crystal & space group & theory & remark & result \\
\hline
rhombohedral NiV₃TiZr & R3m, no. 160 & PET-OMat-S (machine-learned potential) & - & elastic tensor component C44 50.64 GPa; Poisson's ratio from the Hill-averaged bulk and shear moduli 0.359; polycrystalline longitudinal sound velocity 5.620 km/s; shear sound speed (polycrystalline) 2.635 km/s; elastic-constant Debye temperature TD 356.8 K \\
orthorhombic CoRu₃ & Pmm2, no. 25 & MACE-MPA-0 (machine-learned potential) & - & formation enthalpy 0.09 eV atom⁻¹ \\
cubic FeMnNbSc & F-43m, no. 216 & vdW-DF-cx & - & magnetization M 0.08 μ_B/atom \\
Rb2TlPO4 & Imm2 & RS-DDH & - & E_onset (α = 10 μm⁻¹) 6.523 eV; optical reflectivity at a wavelength of 589 nm 6.399 %; refractive index at 589 nm 1.677; Im(ñ) at 589 nm 0.000; refractive index at 193 nm 2.186; Im(ñ) at 193 nm 0.055 \\
orthorhombic CuNiY & Pmma, no. 51 & DFT-PBEsol & - & DOS within ~0.2 eV of EF 0.654 states/eV per atom \\
orthorhombic Al₄PtCo₃ & Pmmm, no. 47 & DFT-HSE06 & - & Voigt–Reuss–Hill shear modulus 127.1 GPa; aggregate Young's modulus Y (VRH) 315.0 GPa; Poisson's ratio from the Hill-averaged bulk and shear moduli 0.239; polycrystalline longitudinal sound velocity 6.685 km/s; shear sound speed (polycrystalline) 3.913 km/s; elastic-constant Debye temperature TD 564.2 K \\
hexagonal GaNi₂Co₂Sb & P-6m2, no. 187 & DFT-r2SCAN & doubtful: it includes the strain energy of another functional's geometry & formation enthalpy 0.03 eV atom⁻¹ \\
tetragonal InHfMg₂ & P4/mmm, no. 123 & DFT (LDA) & doubtful: it includes the strain energy of another functional's geometry & formation enthalpy -0.13 eV atom⁻¹ \\